Calculated properties

rev-vdW-DF2 run on α-cristobalite SiO2(101) with 4.9 single silanols per nm², band of the torsion of OH bonded to Hf (one mode per cell) at the reacting site before the step Hf-O-H* + GaMe3 → Hf-O-GaMe2* + CH4 (earlier: HfCl4 binds at O-H and loses Cl as HCl, then H2O replaces the grafted group's Cl with OH, releasing HCl (three times)), 1.6 nm² cell (remark: such values missed their lab check in r2SCAN+rVV10; less sure, as it couples to atoms that were held) finished: harmonic wavenumber = 419 cm-1